Computed values

- InGaZnO₄ quenched into the amorphous state at 270 K ps⁻¹, O atom (bonded to 3 Ga; 3.01 Å from the defect) at an O vacancy (charge 0; the missing O was bonded to 1 In, 2 Ga and 1 Zn; nearest metals In at 1.2 Å, Ga at 1.7 Å, Ga at 2.3 Å, Zn at 2.6 Å and In at 3.6 Å): HSE06 on r2SCAN geometries (remark: such values missed their lab check; a learned potential made the glass) ¹⁷O C_Q 5.85 MHz